ωB97M-V//r2SCAN+rVV10 predicts that the reaction AlI* + F* + SiI4(g) → AlI2* + SiFI3(g) at a top Al atom (originally bonded to 5 F) on (11$\bar{2}$0) surface of α-AlF$_{3}$ (1.39 nm² surface cell) (remark: not checked against measurements; a state may be metastable) has a reaction energy of the ligand's uptake of 0.33 eV.

rev-vdW-DF2//r2SCAN+rVV10 gives the reaction Al(OiPr)2* + F* + iPrOH(g) → Al(OiPr)3* + HF(g) at a top Al atom (originally bonded to 3 O and 3 F) on fluorinated α-Al$_{2}$O$_{3}$(0001) with 15.3×10¹⁴ F/cm² (1.37 nm² surface cell) (remark: not checked against measurements; a state may be metastable) a reaction energy of the ligand's uptake of 1.54 eV.

rev-vdW-DF2//r2SCAN+rVV10 predicts that the reaction Zr* + PEt3(g) → Zr(PEt3)* at the added Zr atom (originally bonded to 6 F) on β-ZrF4(100) with one added ZrF4 unit (1.54 nm² cell) (remark: not checked against measurements; a state may be metastable) has a reaction energy of the ligand's uptake of -1.30 eV.

rev-vdW-DF2//r2SCAN+rVV10 gives the reaction Mg* + F* + CH3SH(g) → Mg(SCH3)* + HF(g) at a top Mg atom (originally bonded to 5 F) on MgF$_{2}$(110) surface (1.58 nm² surface cell) (remark: not checked against measurements) a reaction energy of the ligand's uptake of 1.31 eV.

HSE06-D3(BJ)//r2SCAN+rVV10 predicts that the reaction YCl3* + PMe3(g) → YCl3(PMe3)* at a top Y atom (originally bonded to 5 O) on bare bixbyite Y2O3(111) (1.94 nm² cell) (remark: not checked against measurements; a state may be metastable) has a reaction energy of the ligand's uptake of -0.42 eV.